Calculated properties

hydroxylated anatase TiO2(001) at a terminal OH coverage of 4.7 nm⁻², C atom (in C4H11O3Ti; bonded to 3 H and C; one of 2 alike) of the adsorbed product of the step O-Ti(OEt)3* + H2O → O-Ti(OH)(OEt)2* + EtOH (earlier: Ti(OEt)4 monomer binds at O-H and loses OEt as EtOH), coverage 0.78 per nm² by HSE06 ΔSCF on r2SCAN+rVV10 geometries (remark: its lab check passed, but had no case like this; the real surface's full reconstruction is left out; the product may have lower forms) → binding energy Eb of the carbon 1s level with respect to the vacuum level of the surface without adsorbates (calibrated to one measured line) 289.95 eV
adlayer of iPr-amd on Al-terminated Ni2Al3(10-11), 1.93 nm² cell, iPr-amd: N,N'-diisopropylacetamidinate by RPBE//rev-vdW-DF2 (remark: not checked against measurements) → mean formation energy per adsorbate at 0.5 per nm², referenced to CH4(g), NH3(g) and H2(g) 7.20 eV, mean formation energy per adsorbate at 1.0 per nm², referenced to CH4(g), NH3(g) and H2(g) 7.43 eV, mean formation energy per adsorbate at 1.6 per nm², referenced to CH4(g), NH3(g) and H2(g) 7.72 eV, mean formation energy per adsorbate at 2.1 per nm², referenced to CH4(g), NH3(g) and H2(g) 8.19 eV
Zn diffusion along the coincident-site Mo(110)/Si3N4(0001) heterointerface (β-Si3N4), matched at 15:2 surface cells, rotated by 19.5°, Si3N4 strained by 3.6% and 1.5% by PBEsol (remark: the same calculation in r2SCAN missed its lab check; an idealized interface) → Q ∥ [-111] (incl. any defect formation) 3.55 eV, Q ∥ [1-12] (incl. any defect formation) 3.55 eV, activation energy difference relative to bulk diffusion, along the easiest direction -0.63 eV, activation energy in the easiest direction minus the bulk value, plus the segregation energy -1.33 eV
the reaction CH2CH* → CH2C* + H* on Si-terminated HfSi(210) (axes b < c < a) by RPBE//rev-vdW-DF2 (remark: not checked against measurements) → energy of reaction with all species adsorbed separately 0.28 eV
the reaction PtF6* → PtF5* + F* on Si-terminated PtSi(011) (axes b < a < c) precovered with 5.7 Cl per nm², 1.58 nm² cell by harmonic transition-state theory on optB88-vdW//rev-vdW-DF2 (remark: the same calculation in rev-vdW-DF2 missed its lab check on clean surfaces' barriers; the surface itself rearranges; the layer rearranges into a higher form than its reference, and a lower one may exist; an adsorbed state may be short-lived; no saddle, as the path falls straight to the products; may be too fast, as any rise to the separated fragments isn't counted; further bonds break past the saddle) → 200 °C forward rate constant, log10(k/s⁻¹) 13.0, 300 °C forward rate constant, log10(k/s⁻¹) 13.1, 400 °C forward rate constant, log10(k/s⁻¹) 13.1
amorphous In-Zn oxide (In:Zn = 1:1), H atom (of a hydroxyl; nearest O at 0.974 and 2.02 Å; its O has Zn at 2.04 Å (which has 4 O), Zn at 2.11 Å (5 O), Zn at 2.14 Å (4 O)) at interstitial H (charge -1; as a hydroxyl; nearest metals Zn at 2.4 Å, Zn at 2.5 Å, Zn at 2.6 Å, Zn at 2.8 Å and In at 3.3 Å) by HSE06 on r2SCAN geometries (remark: such values missed their lab check, which had only other elements; a learned potential made the glass; it may ionize in a larger cell; metals trap two of the electrons, and in HSE06 such forms are almost never as stable as charge +1) → ²H C_Q 0.273 MHz, EFG asymmetry parameter η 0.04
polar o-ZrO2 with 6.25% of the cations replaced by Tb and 1.56% of the O sites left vacant as compensation, stress-free, one quasi-random Zr30Tb2O63 cell, uniform polarization reversal with oxygen crossing the cation planes, through Pbcm by LDA (remark: the same calculation in r2SCAN+rVV10 missed its lab check; real films switch at far lower fields) → ideal coercive field from the steepest point of the switching energy profile, forward 16.3 MV/cm, intrinsic coercive field from the maximum slope of the switching path, backward 14.8 MV/cm
CH3CH(CH3)OH* → CH3CH(CH3)O* + H* on Mo(110) precovered with 5.3 I/nm², 1.12 nm² cell by harmonic transition-state theory on RPBE//rev-vdW-DF2 (remark: may be too fast, as any rise to the separated fragments isn't counted; the reactant is unbound in this method, so this means little) → 200 °C forward rate constant, log10(k/s⁻¹) 7.9, 300 °C forward rate constant, log10(k/s⁻¹) 8.7, 400 °C forward rate constant, log10(k/s⁻¹) 9.3
wet-etch step in which HF in water breaks the In-O bond of the In2O3 cluster model InCl2(H2O)-OIn(OH)2(H2O), 3 further explicit waters, etchant at 1 mol/L, a path on which the metal first binds the new group by ωB97M-V/SMD//B3LYP-D4 (remark: this method missed its lab check; includes the metal's uptake of water; the metal may hold too few waters; forms with a further bridge, which can be much lower, were left out) → complexation free energy at 25 °C (reactant complex minus separated reactants) -60.2 kJ mol⁻¹, free energy of the In–F bond-forming transition state TS1 relative to the isolated reactants at 25 °C -39.8 kJ mol⁻¹, ΔG(separated reactants → intermediate) at 25 °C, with the bond still intact and a new ligand other than water on the metal -80.5 kJ mol⁻¹, G(TS2) − G(separated reactants) for the In–O bond-breaking step at 25 °C -43.8 kJ mol⁻¹, relative Gibbs energy of the post-reaction complex (25 °C, separated reactants as zero) -55.2 kJ mol⁻¹
amorphous phase of InGaZnO4, reaction Zn-O + H2S → Zn-SH + H-O of one molecule with one Zn-O bond, at one 1.92 Å bond picked as typical, with the attacked Zn bonded to 4 O, and the leaving O to 1 Ga, 1 Zn and 1 In at angles of 110° and 113° to the bond by transition-state theory on r2SCAN+rVV10 (remark: not checked against measurements; a learned potential made the glass; other bonds change too; may be several orders of magnitude too high; the search is unsure in glasses with a metal; no tunnelling or back reaction) → log10 rate coefficient (s⁻¹, molecule already at the bond, 25 °C) 8.1, lg r at 25 °C (reaction frequency r per bond in s⁻¹, gas uptake equilibrated at 1 bar) -65.4
a single In adatom on TiN(111), with a full layer of O in the places of the next N by r2SCAN+rVV10 (remark: this method missed its lab check on barriers; an idealized termination) → Ea for hopping along the fast-diffusion direction 0.056 eV
bare alpha-Al2O3 (0001), C atom (bonded to 3 H and B, and to Al of the surface) of intact adsorbed BMe3, coverage 0.73 per nm² by r2SCAN ΔSCF on r2SCAN+rVV10 geometries (remark: not checked against measurements) → core-level C 1s binding-energy shift (relative to C bonded to 3 H and B in gaseous BMe3) -0.17 eV, initial-state part of the C 1s shift (relative to C bonded to 3 H and B in gaseous BMe3) 1.11 eV, final-state (screening) part of the C 1s shift (relative to C bonded to 3 H and B in gaseous BMe3) -1.28 eV
(111) face of bare gold, ordered monolayer of the sulfonic acid C6H6O3S (R-SO3H → RSO3* + ½ H2, R = phenyl), 4.58 molecules per nm², 2 per cell by rev-vdW-DF2 (remark: not checked against measurements; without the herringbone reconstruction) → energy change per molecule on reaction of the gas with the uncoated surface (negative if energy is released) -0.52 eV, areal reaction energy ΔE/A (uncoated surface and gas as reference, ΔE < 0 favorable) -2.4 eV/nm², WF of the uncoated surface 5.48 eV
non-crystalline SiOCN with 11 atom % H (represented by Si40O40N18C10H14), reaction Si-O + H2S → Si-SH + H-O of one molecule with one Si-O bond, at one 1.61 Å bond picked as typical, with the attacked Si bonded to 2 O, 1 N and 1 C, and the leaving O to 2 Si at an angle of 152° to the bond by PBE0-D3(BJ) on r2SCAN+rVV10 geometries (remark: the glass is a bond-switching model) → calculated band gap Eg at Γ of the pristine host (no molecule present) 6.04 eV, calculated reactant-state energy gap of the cell at the Gamma point (molecule alongside) 5.74 eV
amorphous In-Ga-Zn oxide (In:Ga:Zn = 1:2:1), Zn atom (bonded to 4 O; 3.50 Å from the defect) at interstitial H (charge -1; as H on metal; nearest metals Ga at 1.7 Å, In at 2.1 Å, Zn at 3.5 Å, Ga at 3.6 Å and Ga at 3.8 Å) by LAK on r2SCAN geometries (remark: such values missed their lab check; a learned potential made the glass; usually not the lowest form at this charge; includes a lasting rearrangement of the glass) → ⁶⁷Zn quadrupolar coupling constant C_Q 23.6 MHz
indium gallium oxide (amorphous, 1 In per 5 Ga), Ga atom (bonded to 4 O; to 5 O without the defect; 2.93 Å from the defect) at interstitial H (charge +1; as a hydroxyl; nearest metals Ga at 2.4 Å, Ga at 2.6 Å, Ga at 2.9 Å, Ga at 2.9 Å and In at 3.1 Å) by HSE06 on r2SCAN geometries (remark: such values missed their lab check; a learned potential made the glass; includes a lasting rearrangement of the glass) → ⁷¹Ga QCC (C_Q) 23.8 MHz
amorphous phase of Nb2O5, one H2O molecule by transition-state theory on r2SCAN+rVV10 (remark: not checked against measurements; a learned potential made the glass; may hold only below about 10^-8 Pa; for the intact gas, which may also react with the glass; uncertain by an order of magnitude or more; a real film may be far more permeable; in some cells one of the path's saddles is unconfirmed, so the barrier may be too low, or a lower path may be missing, or what the saddle joins is unconfirmed, or the barrier is only a lower bound for its path, or the energy may include a settling of the glass) → median log10 gas permeability over 5 cells (mol·m⁻¹·s⁻¹·Pa⁻¹, dilute limit, 25 °C) -18.5
amorphous In-Ga-Zn oxide (In:Ga:Zn = 1:4:1), O atom (neighbours Ga at 1.84 Å (which has 4 O), Zn at 2.04 Å (5 O), Ga at 2.18 Å (5 O), In at 2.27 Å (6 O)), defect-free, quenched sample 5 by r2SCAN ΔSCF (remark: not checked against measurements; a learned potential made the glass) → O 1s XPS binding energy shift vs. the mean over O atoms in the defect-free film -0.54 eV
MgO bulk [Fm-3m], etch reaction MgO(s) + 2 HCl(g) + 2 THF(g) → MgCl2(THF)2(g) + H2O(g) by HSE06-D3(BJ)//r2SCAN+rVV10 (remark: only r2SCAN+rVV10 has a lab check's verdict) → overall reaction energy per removed atom -0.77 eV
SrIrO3(001)/wz-GaN(0001)/SrIrO3(001) heterostructure in short circuit with IrO2 electrode termination at both interfaces, 8 cation planes thick, cubic perovskite SrIrO3 strained to fit the film, single domain, planes counted from the interface that the polarization points away from by r2SCAN+rVV10 (remark: not checked against measurements; an electrode reconstructed; an interface reacted) → average Bader charge of the cations in cation plane 7 1.61 e, average Bader charge of the cations in cation plane 8 1.58 e
the aqueous cleavage of the W-O bond of WO2(OH)-OWO2OH (a cluster model of WO3) by F⁻, 3 further explicit waters, etchant at 1 mol/L, a path on which the metal first binds the new group by ωB97M-V/C-PCM//B3LYP-D4 (remark: this method missed its lab check; no saddle was found, so a constrained structure stands in for it; includes the metal's uptake of water; the metal may hold too few waters; forms with a further bridge, which can be much lower, were left out) → G(TS2) − G(separated reactants) for the W–O bond-breaking step at 25 °C -92.9 kJ mol⁻¹
bilayer of a-HfO2 on top of a-SiO2, Hf atom (bonded to 5 O at 1.99 to 2.15 Å; 4.9 Å from the defect's centre; 0.8 Å into the amorphous HfO2 from the interface) at interstitial O (charge 0; 0.3 Å into the amorphous HfO2 from the interface) in a stack by HSE06 ΔSCF (remark: atoms' shifts narrowly missed their lab check; one small model of the interface; a lower structure may be missing; the frozen core made Hf's shifts 21% too large in test molecules) → Hf 4f binding energy shift with respect to the same atom without the defect 0.01 eV
amorphous SiO2 of ordinary density, built by bond switching, one Xe atom, at one cell's bottleneck, in a ring of 7 Si and 7 O atoms, centred 2.21 Å from the nearest atom of the undisturbed glass, closest contact Xe to O 2.74 Å by r2SCAN+rVV10 (remark: not checked against measurements; the glass is a bond-switching model) → bottleneck energy of the easiest permeation path through the glass, relative to the permeant in vacuum 2.26 eV, diffusion barrier (highest point on the lowest-barrier path through the glass, relative to the lowest-energy site) 2.65 eV, zero-point contribution to the permeation barrier 0.02 eV
clean c(4×4)α-reconstructed GaAs(001) surface, reaction H2O(g) → OH* + H* (dissociative adsorption; OH goes to the Ga atom and H to the As atom) at the two atoms of one dimer (bare Ga and bare As), the dimer is the middle one of its block, 1.28 nm² cell by rev-vdW-DF2//r2SCAN+rVV10 (remark: r2SCAN+rVV10 missed its lab check on barriers) → activation barrier from the adsorbed state 1.30 eV, ΔETS with reactants at infinite separation as reference 0.75 eV, activation energy of the reverse reaction 0.87 eV